HSE06//r2SCAN+rVV10 gives the removal of one surface atom as GaCl3(g) on hydroxylated β-Ga2O3(010) surface (initially 5.8 terminal OH nm⁻² and 5.8 bridging OH nm⁻²) at an adsorbed HCl coverage of 5.8 nm⁻² (1.37 nm² surface cell) (remark: not checked against measurements; a rebuilt layer, which a real surface needn't reach; an upper bound) a lowest removal energy found among the sites, with any ligands supplied by the surface of 1.67 eV.

rev-vdW-DF2//r2SCAN+rVV10 gives the removal of one surface atom as CF4(g) on 4H-SiC(0001), with one H on each top Si atom, after adsorbing 6.1 HF per nm² (0.98 nm² cell) (remark: not checked against measurements; a rebuilt layer, which a real surface needn't reach; an upper bound; on the hexagonally stacked one of this polytype's two terraces) a lowest removal energy found among the sites, with any ligands supplied by the surface of 9.38 eV.

RPBE//r2SCAN+rVV10 predicts that the removal of one surface atom as AlCl3(g) on clean RuAl(110) surface after uptake of 16.0 Cl atoms/nm² (1.00 nm² surface cell) (remark: not checked against measurements; a rebuilt layer, which a real surface needn't reach; an upper bound; r2SCAN+rVV10's magnetism here may be an artefact) has a lowest removal energy found among the sites, with any ligands supplied by the surface of -0.29 eV.

RPBE//r2SCAN+rVV10 gives the removal of one surface atom as InCl3(g) on initially bare bixbyite In2O3(111) surface at an adsorbed HCl coverage of 6.8 nm⁻² (1.78 nm² surface cell) (remark: not checked against measurements; a rebuilt layer, which a real surface needn't reach; an upper bound) a lowest removal energy found among the sites, with any ligands supplied by the surface of 0.43 eV.

RPBE//r2SCAN+rVV10 predicts that the removal of one surface atom as CuCl(g) on Cl/Cu(111) with 18.2 Cl atoms nm⁻² adsorbed on the originally clean surface (0.66 nm² surface cell) (remark: not checked against measurements; a rebuilt layer, which a real surface needn't reach; an upper bound; r2SCAN+rVV10's magnetism here may be an artefact) has a lowest removal energy found among the sites, with any ligands supplied by the surface of 1.32 eV.

rev-vdW-DF2//r2SCAN+rVV10 gives the removal of one surface atom as HfBr4(g) on rearranged configuration of clean monoclinic HfO2(001) after Br-for-O substitution (2.8 O nm⁻², 2 Br per O) (1.05 nm² surface cell) (remark: not checked against measurements; a rebuilt layer, which a real surface needn't reach; an upper bound) a lowest removal energy found among the sites, with any ligands supplied by the surface of 3.97 eV.

r2SCAN+rVV10 gives the removal of one surface atom as SiBr(g) on 2×1-reconstructed Si0.5Ge0.5(100) surface, one H per dimer atom, after 0.8 H per square nanometre are replaced by Br (1.23 nm² surface cell) (remark: not checked against measurements; an upper bound; one random arrangement of the alloy) a lowest removal energy found among the sites, with any ligands supplied by the surface of 6.22 eV.

r2SCAN+rVV10 predicts that the removal of one surface atom as NH3(g) on AlN(10-10), with one OH on each top Al and one H on each top N, after adsorbing 2.2 HF per nm² (0.93 nm² cell) (remark: not checked against measurements; a rebuilt layer, which a real surface needn't reach; an upper bound; the starting surface has a lower form) has a lowest removal energy found among the sites, with any ligands supplied by the surface of 0.37 eV.

r2SCAN+rVV10 predicts that the removal of one surface atom as H2O(g) on hydroxylated rutile SnO2(110), with 4.7 terminal OH and 4.7 bridging OH per nm², after adsorbing 3.1 HCl per nm² (1.29 nm² surface cell) (remark: not checked against measurements; an upper bound; sensitive to the slab's thickness) has a lowest removal energy found among the sites, with any ligands supplied by the surface of 0.85 eV.

RPBE//r2SCAN+rVV10 gives the removal of one surface atom as SiH4(g) on initially clean Si(111)-(2×2) adatom–rest-atom surface after adsorption of 7.8 H atoms per nm² (1.53 nm² surface cell) (remark: not checked against measurements; a rebuilt layer, which a real surface needn't reach; an upper bound) a lowest removal energy found among the sites, with any ligands supplied by the surface of 2.92 eV.

HSE06//r2SCAN+rVV10 gives the removal of one surface atom as AlBr3(g) on initially bare (0001) surface of α-Al2O3 after O → 2 Br exchange at 2.9 O sites per nm² (1.37 nm² surface cell) (remark: not checked against measurements; a rebuilt layer, which a real surface needn't reach; an upper bound) a lowest removal energy found among the sites, with any ligands supplied by the surface of 4.81 eV.

HSE06//r2SCAN+rVV10 predicts that the removal of one surface atom as InF3(g) on rearranged OH-terminated amorphous InGaZnO4 with 3.4 OH/nm² replaced by F (1.16 nm² surface cell) (remark: not checked against measurements; an upper bound; one patch of a glass that a learned potential made) has a lowest removal energy found among the sites, with any ligands supplied by the surface of 5.38 eV.

HSE06//r2SCAN+rVV10 predicts that the removal of one surface atom as In(g) on clean InP(110) surface after uptake of 10.9 F atoms/nm² (1.47 nm² surface cell) (remark: not checked against measurements; a rebuilt layer, which a real surface needn't reach; an upper bound) has a lowest removal energy found among the sites, with any ligands supplied by the surface of 4.81 eV.

rev-vdW-DF2//r2SCAN+rVV10 gives the removal of one surface atom as ZnCl2(g) on HCl/wz-ZnO(10-10) adsorption system (6.0 molecules nm⁻², initially bare surface) (1.34 nm² surface cell) (remark: not checked against measurements; an upper bound) a lowest removal energy found among the sites, with any ligands supplied by the surface of 1.89 eV.

rev-vdW-DF2//r2SCAN+rVV10 gives the removal of one surface atom as SiF4(g) on F/NH-terminated β-Si3N4(0001) (6.0 F/nm², 6.0 NH/nm²) after adsorption of 2.7 HF/nm² (1.50 nm² surface cell) (remark: not checked against measurements; a rebuilt layer, which a real surface needn't reach; an upper bound) a lowest removal energy found among the sites, with any ligands supplied by the surface of -0.09 eV.

r2SCAN+rVV10 gives the removal of one surface atom as GaF3(g) on clean GaN(10-10) surface after uptake of 18.3 F atoms/nm² (0.99 nm² surface cell) (remark: not checked against measurements; a rebuilt layer, which a real surface needn't reach; an upper bound) a lowest removal energy found among the sites, with any ligands supplied by the surface of 3.12 eV.

RPBE//r2SCAN+rVV10 gives the removal of one surface atom as IrI3(g) on initially bare Ir(111), after adsorbing 7.9 I per nm² (0.76 nm² cell) (remark: not checked against measurements; an upper bound) a lowest removal energy found among the sites, with any ligands supplied by the surface of 2.27 eV.

HSE06//r2SCAN+rVV10 predicts that the removal of one surface atom as H2O(g) on initially bare anatase TiO2(101), after adsorbing 1.7 HF per nm² (1.16 nm² cell) (remark: not checked against measurements; an upper bound) has a lowest removal energy found among the sites, with any ligands supplied by the surface of 1.49 eV.

r2SCAN+rVV10 gives the removal of one surface atom as MoF4(g) on F/Mo(100) with 20.2 F atoms nm⁻² adsorbed on the originally clean surface (0.79 nm² surface cell) (remark: not checked against measurements; a rebuilt layer, which a real surface needn't reach; an upper bound; r2SCAN+rVV10's magnetism here may be an artefact) a lowest removal energy found among the sites, with any ligands supplied by the surface of 2.16 eV.

rev-vdW-DF2//r2SCAN+rVV10 gives the removal of one surface atom as H2O(g) on rearranged form of amorphous SiO2 with OH, after adsorbing 5.5 HCl per nm² (1.45 nm² cell) (remark: not checked against measurements; a rebuilt layer, which a real surface needn't reach; an upper bound; one patch of a glass that a learned potential made) a lowest removal energy found among the sites, with any ligands supplied by the surface of 0.81 eV.

rev-vdW-DF2//r2SCAN+rVV10 predicts that the removal of one surface atom as GeF(g) on initially bare Ge(100), with buckled dimers (p(2×2)), after adsorbing 1.6 F per nm² (1.28 nm² cell) (remark: not checked against measurements; an upper bound) has a lowest removal energy found among the sites, with any ligands supplied by the surface of 3.55 eV.

r2SCAN+rVV10 gives the removal of one surface atom as TiF3(g) on TiN(111), with a full layer of O in the places of the next N, after adsorbing 19.4 F per nm² (0.93 nm² cell) (remark: not checked against measurements; a rebuilt layer, which a real surface needn't reach; an upper bound) a lowest removal energy found among the sites, with any ligands supplied by the surface of 3.45 eV.

RPBE//r2SCAN+rVV10 gives the removal of one surface atom as H2O(g) on initially bare bixbyite Y2O3(111) surface at an adsorbed HCl coverage of 6.2 nm⁻² (1.94 nm² surface cell) (remark: not checked against measurements; a rebuilt layer, which a real surface needn't reach; an upper bound) a lowest removal energy found among the sites, with any ligands supplied by the surface of 0.38 eV.

rev-vdW-DF2//r2SCAN+rVV10 predicts that the removal of one surface atom as AlF(g) on F/Al(111) with 10.9 F atoms nm⁻² adsorbed on the originally clean surface (0.83 nm² surface cell) (remark: not checked against measurements; a rebuilt layer, which a real surface needn't reach; an upper bound) has a lowest removal energy found among the sites, with any ligands supplied by the surface of 1.89 eV.